Within r2SCAN ΔSCF on r2SCAN+rVV10 geometries, an O atom (in CO; bonded to C) of reacted Cr(CO)6 (split into C5CrO5 (on Ru) and CO (on Ru)) on Ru(0001) with one hcp-bound O atom per four top-layer Ru atoms (2×2 periodicity) (0.99 nm⁻² coverage) (remark: not checked against measurements; other products may be lower) is found to have a core-level O 1s binding-energy shift (relative to O bonded to C in gaseous Cr(CO)6, after adding the adsorbate-free surface's work function) of -2.96 eV, an initial-state part of the O 1s shift (relative to O bonded to C in gaseous Cr(CO)6, after adding the adsorbate-free surface's work function) of -0.46 eV and a final-state (screening) part of the O 1s shift (relative to O bonded to C in gaseous Cr(CO)6, after adding the adsorbate-free surface's work function) of -2.50 eV.
polar orthorhombic (Pca21) HfO2 with Gd on 6.25% of the cation sites and compensating vacancies on 1.56% of the O sites ((001) film at 0% biaxial strain, one quasi-random Hf30Gd2O63 cell, single domain, axis 1 the long one and 3 along the polarization as counted from fluorite) was studied in r2SCAN+rVV10 (remark: not checked against measurements), where its piezoelectric constant d33,f of a clamped film (along its normal) equals -3.70 pm/V.
Within RPBE//rev-vdW-DF2, the reaction CHOH* → HCO* + H* on Si-terminated PtSi(011) (axes b < a < c) is found to have an activation barrier from the adsorbed reactant of 0.41 eV.
the gas-phase dissociative ionization e⁻ + BMe2(OH) → BMe(OH) + CH3⁺ + 2 e⁻ was studied in B2GP-PLYP-D3(BJ)//ωB97X-D3(BJ) (remark: not checked against measurements), where its thermochemical threshold energy at 0 K equals 14.09 eV.